Computed values

Compound & Symmetry & System & Method & Remark & Result \\
\hline
clean Ge(001)-2x1 & - & reaction BH3(g) → BH2* + H* (dissociative adsorption; BH2 goes to the Ge atom and H to the Ga atom) at the two atoms of one dimer (bare Ge and bare Ga), surface cell area 2.56 nm² & RPBE//r2SCAN+rVV10 & not checked against measurements & E_ads before reaction (negative = bound) -1.00 eV; overall reaction energy, from the separated reactants to the product -0.45 eV; reaction energy at the most stable site found, from separated reactants to product -0.84 eV \\
tetragonal (P42/nmc) ZrO2 with La on 6.25% of the cation sites and compensating vacancies on 1.56% of the O sites & - & clamped to the polar phase's (001) plane at -3% biaxial strain, in its own lowest orientation, one quasi-random Zr30La2O63 cell & GGA-PBEsol & the same calculation in r2SCAN+rVV10 missed its lab check; functionals disagree widely & mean static k value at fixed strain 44.8; static εzz at fixed strain (z along both the film normal and the fourfold axis) 21.2; smallest eigenvalue of the static εr tensor at zero strain change 21.2; median principal value of the static relative permittivity tensor, constant strain 51.9; maximum principal static dielectric constant, strain-clamped 61.3 \\
ZrB₂ & P6/mmm & AlB₂-type, (0001)[11̄00] shear, other stress components relaxed & GGA-PBEsol & - & τ_true at shear strain γ = 1.4% 3.73 GPa; τ_true at shear strain γ = 3.5% 9.26 GPa; τ_true at shear strain γ = 7% 18.0 GPa; τ_true at shear strain γ = 10.5% 26.0 GPa; τ_true at shear strain γ = 14% 32.7 GPa; τ_true at shear strain γ = 17.5% 37.9 GPa \\
gas-phase dissociative ionization e⁻ + Si(SiMe3)Cl3 → Si(SiMe3)Cl2 + Cl⁺ + 2 e⁻ & - & - & r2SCAN-D4//ωB97X-D3(BJ) & not checked against measurements & thermochemical threshold at 0 K 17.54 eV \\
Mo & Im3̄m & Ti_Mo-C_i pair, supercell, N_sites = 108 & r²SCAN & - & Ti–C separation in the most stable configuration found 1.93 Å \\
alpha-quartz SiO₂ & - & copper interstitial defect (Cuᵢ), M_tot = 1 μ_B at q = 0, M_tot = 0 μ_B at q = -1, metastable state at q = -1 & HSE & one charge is never the lowest (negative U); such barriers missed their lab check, and real ones can be far lower & classical electron trapping barrier from configuration-coordinate potential energy curves, defect charge 0 before capture 0.04 eV; Marcus electron-capture barrier, q = 0 0.04 eV \\
amorphous In-Ga-Zn oxide (In:Ga:Zn = 3:1:2) & - & O atom (neighbours Ga at 2.02 Å (which has 6 O), In at 2.17 Å (6 O), In at 2.19 Å (6 O), In at 2.22 Å (6 O)), defect-free, quenched sample 3, 1 eV broadening, energy scale calibrated to ZnO's measured peak & LAK with a full core hole on r2SCAN geometries & such values missed their lab check; a learned potential made the glass & leading-edge position of the O K-edge XAS at σ_abs = 0.25 Mb 531.97 eV; centre of gravity of the oxygen K-edge X-ray absorption spectrum over 528–548 eV 538.24 eV; position of the 1st of 2 absorption peaks at the O K edge 534.3 eV; O K-edge absorption peak energy (2nd of 2 peaks) 538.4 eV \\
gaseous CH2Ph & - & name: benzyl radical & ωB97M-V without VV10//ωB97X-D3(BJ) & - & permanent dipole moment (PDM) 0.11 D \\
Al₃Pd₂ & P3̄m1 & carbon interstitial defect (Cᵢ) & RPBE + defect scattering theory & not checked against measurements & average residual resistivity per at.% over crystal directions, dilute limit 30.5 μΩ cm per at.% \\
interstitial H in amorphous In-Ga-Zn oxide (In:Ga:Zn = 5:1:3) & - & 168-atom sample no. 6, Fermi level at the conduction band minimum, against ½H2 & r²SCAN & a learned potential made the glass; the activation energy is too high, to judge by measurements & E_form,min + E_mig (long-range), charge +1 -0.14 eV \\
a C dangling bond (backed by three C, a C on a Si site of the top layer) near the interface of SiO2 on the polar faces of 4H-SiC (model 4) & - & 0.9 Å into the 4H-SiC from interface 1, the Si face, (0001), of 4H-SiC against SiO2, total charge +1, reaction: C-H + H in a bond of the channel → bare C + H2 & HSE06 + transition-state theory with a kT/h prefactor & one path at one site in one model; the bonds that change differ from those named; the reactants have a lower arrangement; this method missed its lab check & common logarithm of the forward rate coefficient in s⁻¹, with zero-point correction, at 125 °C -7.5; common logarithm of the forward rate coefficient in s⁻¹, with zero-point correction, at 400 °C 1.1 \\
interstitial Ag atom in hydrogenated amorphous silicon containing 10 at.% hydrogen & - & charge: +1, configurational average over supercells & r²SCAN & a learned potential made the glass & total magnetic moment in the initial state of migration 0 Bohr magnetons; Ag nearest-neighbor distance before migration 2.26 Å; host strain energy at the start of the migration path -0.19 eV \\
amorphous In-Ga-Zn-O (In:Ga:Zn = 1:1:2) & - & Zn atom (bonded to 4 O; 2.90 Å from the defect) at an O vacancy holding one H (charge +1; as H on metal; the missing O was bonded to 1 In and 2 Zn; nearest metals Zn at 1.8 Å, In at 2.0 Å, Zn at 2.8 Å, Zn at 2.9 Å and Zn at 3.0 Å) & r²SCAN & not checked against measurements; a learned potential made the glass; without the cell's charged background, about 0.2 eV higher per unit of positive charge; with the core hole its sign may differ & initial-state zinc 1s core-electron binding energy minus its mean value in the film without defects 0.39 eV; initial-state contribution to the Zn 1s binding energy shift, referenced to the same atom with no defect present 0.30 eV \\
PdCl + O⁻ channel of DEA to gaseous PdOCl & - & - & r2SCAN-D4//ωB97X-D3(BJ) & not checked against measurements & thermochemical threshold at 0 K 1.76 eV \\
the reaction 2 IrF6(g) + 15 AlH(CH3)2(g) → Ir2Al9(s) + 6 Al(CH3)F2(g) + 9 CH3(g) + 15 CH4(g) & - & - & r2SCAN+rVV10//rev-vdW-DF2 & this method missed its lab check, putting depositions too far uphill & ZPE-uncorrected reaction energy (electronic energies only) -38.06 eV; ΔrG at 200 °C, pi = 1 bar for every gas -42.77 eV; ΔrG at 300 °C, pi = 1 bar for every gas -43.92 eV; ΔrG at 400 °C, pi = 1 bar for every gas -45.01 eV \\
AlN (wurtzite), Ga content 16.7% and Y content 16.7% of cation sites & - & fully relaxed, single Al₃₂Ga₈Y₈N₄₈ SQS & r2SCAN+rVV10 & - & piezoelectrically stiffened longitudinal sound velocity along the c axis 8.76 km/s \\
reaction Ir(Cp)* + O* → Ir* + cyclo[CH(O)CHCHCHCH]* on Ir(211) & - & - & RPBE//rev-vdW-DF2 & the saddle is only one stage's, and another may be higher; a much lower path may exist; DFT didn't follow the whole path & ΔE‡ from the separately adsorbed reactants 2.47 eV \\
amorphous indium-gallium oxide (3:1 In:Ga) & - & O atom (bonded to 4 In at 2.10 to 2.32 Å), melt-quench model no. 2, without defects & LAK on r2SCAN geometries & such values missed their lab check; a learned potential made the glass & C_Q(¹⁷O) 3.46 MHz \\
zero-bias junction of FE ZrO₂(001) (Pca2_1) with V-terminated VN(111) on both sides & - & 8 cation planes thick, rock-salt VN strained to fit the film, abrupt single-domain model, polarization counted from cubic fluorite, at the interface that the polarization points toward & r2SCAN+rVV10 & not checked against measurements; the electrode is strained by up to 5.0% & distance between the film's outermost cation plane and the first electrode plane 2.49 Å; first-layer buckling of the electrode 0.32 Å; net Bader charge on the half of the electrode adjacent to the interface 1.55 e/nm²; ⟨q_Bader⟩ of the film's outermost O atoms -1.33 e; maximum height of the film's O atoms above its outermost cation plane 1.04 Å \\
HfO₂ (monoclinic, (001) orientation) on SiO₂ (amorphous) & - & O atom (bonded to 1 Si at 1.71 Å and 2 Hf at 2.08 to 2.12 Å; 2.0 Å from the defect's centre; 0.1 Å into the monoclinic HfO2 from the interface) at an O vacancy (charge -1; spin moment 1 μB; 0.2 Å into the monoclinic HfO2 from the interface) in a stack & r2SCAN ΔSCF on HSE06 geometries & atoms' shifts narrowly missed their lab check; one small model of the interface; the mean of any spin-split line & EB(O 1s, with defect) − EB(O 1s, same atom without defect) -0.77 eV \\
the aqueous cleavage of the Si-F bond of Si(OH)3-F by water (helped by NH3) & - & 3 further explicit waters, etchant at 1 mol/L, associative path & ωB97M-V/C-PCM//B3LYP-D4 & this method missed its lab check & largest free energy barrier at 25 °C measured from the reactants or any preceding minimum 42.5 kJ/mol; log10 of the Eyring rate constant per bond (s⁻¹) at 25 °C and 1 M etchant 5.3 \\
hydrogen interstitial (H_i) in amorphous In-Ga oxide with In:Ga = 1:2 & - & 180-atom model no. 5, EF = E_CBM, chemical potential from ½H₂ & DD-PBE0 & a learned potential made the glass; not checked against measurements; includes a lasting rearrangement of the glass & most-stable-site formation energy (charge -1, OH plus two adjacent trapped electrons) -0.31 eV \\
the gas-phase dissociative ionization e⁻ + IrO2H → Ir(O)H⁺ + O + 2 e⁻ & - & - & ωB97M-V//ωB97X-D3(BJ) & not checked against measurements; unsure, as CCSD(T) disagrees & thermochemical threshold at 0 K 15.01 eV \\
TiSi2 & P6222 & slip by 1/3[2-1-10] on (01-10), between atomic planes 0.66 Å apart & PBEsol on r2SCAN geometries & not checked against measurements & unstable stacking energy, atoms relaxed only perpendicular to the fault plane 2320 mJ/m² \\